R-3m CaCN2(01-12) on Cc Cu2SnS3(010) was studied in r2SCAN+rVV10, where its work of separation equals 0.887 J/m², its shortest distance across equals 2.28 Å and its interface dipole equals -2.32 eV.
Within r2SCAN+rVV10, KMnF3 (100)/GaSb (100) is found to have a work of separation of 0.797 J/m², a shortest distance across of 1.96 Å and an interface dipole of -1.21 eV.
NbGe2 (10-10)/AlP (110) was studied in r2SCAN+rVV10 (remark: this method failed a lab check: work of separation), where its work of separation equals 1.68 J/m².
PrOBr (001)/GaAs (100) was studied in r2SCAN+rVV10, where its work of separation equals 0.375 J/m², its shortest distance across equals 3.04 Å and its interface dipole equals -0.372 eV.